Calculated properties

compound, case, theory, remark, result
"near-interface O vacancy with 2 N substituted for 2 O beside it, for amorphous Al2O3 on amorphous In3GaZn2O8", "a-In3GaZn2O8 side of interface 1, d = 0.4 Å", DFT-r2SCAN, one site in one model; a metastable level in HSE06; the glass itself may hold the carrier; includes a wider rearrangement of the stack; a broken-symmetry spin state; the same calculation in HSE06 missed its lab check, Fermi level above the amorphous In3GaZn2O8 VBM at which charge states +3 and +2 have equal formation energy 0.40 eV; Fermi level above the amorphous In3GaZn2O8 VBM at which charge states +2 and +1 have equal formation energy 0.49 eV
an In vacancy with added 2 H near the interface of amorphous HfO2 on amorphous In3GaZn2O8, 3.2 Å into the amorphous In3GaZn2O8 from interface 1, DFT-r2SCAN, one site in one model; one charge is only metastable; the glass itself may hold the carrier; the same calculation in HSE06 missed its lab check, Fermi level above the amorphous In3GaZn2O8 VBM at which charge states 0 and -1 have equal formation energy -0.06 eV